GaAl2Sb3 [Cc], (101) surface
functional: r2SCAN+rVV10
surface energy per unit area: 0.7 J/m²

NaBaSnTaO6 [P4/nmm], (110) surface
functional: r2SCAN
remark: may be polar
surface energy per unit area: 1.3 J/m²

Be8Ge8BiP15 [P1], (100) surface
functional: r2SCAN
remark: may be polar
surface energy per unit area: 1.1 J/m²

BaCaScGaSnO3 [P4/nmm], (001) surface
functional: r2SCAN
surface energy per unit area: 0.6 J/m²

Li3Ga3N4 [R3m], (11-20) surface
functional: r2SCAN
surface energy per unit area: 1.4 J/m²

ZrHf2N4 [I-42d], (100) face
functional: r2SCAN
remark: may be polar
surface energy per unit area: 2.0 J/m²

MgHfGe3O9 [P-1], (011) surface
functional: r2SCAN
surface energy per unit area: 1.3 J/m²

SnCd6Hg3Li2Te4Se8 [P-4], (001) face
functional: r2SCAN+rVV10
surface energy per unit area: 0.3 J/m²

ordered Sr0.5Ca0.5I2 [P2/c], (021) face
functional: r2SCAN+rVV10
surface energy per unit area: 0.3 J/m²

V2Cd2O7 [I41md], (213) face
functional: r2SCAN+U
remark: may be polar
surface energy per unit area: 1.0 J/m²

CuPd7O12 [P2/m], (101) surface
functional: r2SCAN
surface energy per unit area: 1.0 J/m²

ZrMgAc2Te6 [P21/c], (010) face
functional: r2SCAN+rVV10
surface energy per unit area: 0.6 J/m²

Cu2NdSi2 [I4/mmm], (112) face
functional: r2SCAN
surface energy per unit area: 1.5 J/m²

Pb2MoO8S [I-4], (001) face
functional: r2SCAN+rVV10
surface energy per unit area: 0.5 J/m²

SrMgO2 [Pnma], (201) surface
functional: r2SCAN
surface energy per unit area: 1.2 J/m²

Rb8Pd3PtGe4O16 [P-4], (110) surface
functional: r2SCAN
remark: may be polar
surface energy per unit area: 0.4 J/m²

BiBO3 [R-3], (21-31) face
functional: r2SCAN
remark: perhaps lowered by a distortion
surface energy per unit area: 0.2 J/m²

CdMg2S3 [Cmc21], (010) face
functional: r2SCAN+rVV10
surface energy per unit area: 0.7 J/m²

ZnBeGe2As4 [I-4], (114) face
functional: r2SCAN
remark: may be polar
surface energy per unit area: 0.9 J/m²

TaS [P4/nmm], (001) face
functional: r2SCAN+rVV10
surface energy per unit area: 0.4 J/m²

W3TaB4 [Pm], (11-1) face
functional: PBEsol
surface energy per unit area: 3.1 J/m²

Ta2Pb3S4 [R-3m], (0001) face
functional: vdW-DF3-opt2
surface energy per unit area: 0.4 J/m²

cubic Laves phase Cr2Ti, (210) face, no spin
functional: r2SCAN
surface energy per unit area: 3.4 J/m²

Ca7SnTe8F48 [R3m], (0001) surface
functional: r2SCAN
remark: perhaps lowered by a distortion
surface energy per unit area: 0.4 J/m²